We ran r2SCAN on HfZrTi2As2 in I4mm and found that its C11 is 221 GPa, its C12 is 127 GPa, its C13 is 91.3 GPa, its C33 is 274 GPa, its C44 is 70.5 GPa and its C66 is 134 GPa. We ran r2SCAN on Al$_{18}$Ni$_3$Co$_5$ in Cm, monoclinic and found that its C44 is 86.8 GPa, its C55 is 103 GPa, its C66 is 99.8 GPa, its C15 is -5.5 GPa, its C25 is 7.7 GPa and its C35 is -10.9 GPa. We ran r²SCAN+rVV10 on ordered CdTe$_{0.5}$S$_{0.5}$ in P3m1, trigonal and found that its C11 is 69.7 GPa, its C12 is 41.7 GPa, its C13 is 36.0 GPa, its C33 is 82.1 GPa, its C44 is 11.2 GPa and its C14 is -2.0 GPa. When Ti$_4$CdCu$_3$O$_{12}$ in Im$\bar{3}$, cubic is calculated with r2SCAN, the C11 is 410 GPa, the C12 is 143 GPa and the C44 is 98.8 GPa. We ran r2SCAN on InZnAu$_4$Mg$_2$ in R$\bar{3}$m, rhombohedral and found that its C11 is 158 GPa, its C12 is 86.2 GPa, its C13 is 71.8 GPa, its C33 is 149 GPa, its C44 is 18.3 GPa and its C14 is -21.5 GPa. When PtYP in P$\bar{6}$m2, hexagonal is calculated with r2SCAN, the C11 is 250 GPa, the C12 is 155 GPa, the C13 is 82.5 GPa, the C33 is 161 GPa and the C44 is 55.6 GPa. When Y2GeO4(CO3) in P-1 is calculated with r2SCAN, the C24 is -9.9 GPa, the C25 is 5.1 GPa, the C26 is 11.7 GPa, the C34 is 9.8 GPa, the C35 is 6.8 GPa and the C36 is 3.0 GPa. When Mn$_5$TiP$_6$O$_{24}$ in P1, triclinic is calculated with r²SCAN+U, the C24 is -1.4 GPa, the C25 is -9.9 GPa, the C26 is 1.2 GPa, the C34 is -1.2 GPa, the C35 is -8.5 GPa and the C36 is 1.1 GPa. We ran r2SCAN on Fe$_3$V$_2$Ta in P4/mmm, tetragonal and found that its C11 is 248 GPa, its C12 is 82.8 GPa, its C13 is 81.4 GPa, its C33 is 265 GPa, its C44 is 88.8 GPa and its C66 is 79.4 GPa. When V$_3$Mg$_4$CaO$_{12}$ in Cc, monoclinic is calculated with r²SCAN+U, the C44 is 66.9 GPa, the C55 is 65.8 GPa, the C66 is 53.4 GPa, the C15 is -1.3 GPa, the C25 is -1.3 GPa and the C35 is -2.9 GPa. When C$_{21}$H$_{12}$ in R3c, rhombohedral is calculated with r²SCAN+rVV10, the C11 is 28.6 GPa, the C12 is 7.6 GPa, the C13 is 5.9 GPa, the C33 is 20.8 GPa, the C44 is 3.3 GPa and the C14 is -1.8 GPa. We ran r2SCAN on Al$_2$CuRh in Cmme, orthorhombic and found that its C44 is 104 GPa, its C55 is 62.4 GPa and its C66 is 117 GPa.